Calculated properties

Task: estimate the DD-RSH-CAM result for the Pd_{Sb} defect in stibnite antimony sulfide [Pnma, orthorhombic] (on the 4c site with 5 S neighbours at a mean 2.70 Å).
Answer: r_min(Pd–S), charge state q = +1 2.26 Å, Pd off-site displacement, q = +1 0.36 Å, r_min(Pd–S), charge state q = 0 2.39 Å, Pd off-site displacement, q = 0 0.35 Å, r_min(Pd–S), charge state q = -1 2.38 Å and Pd off-site displacement, q = -1 0.19 Å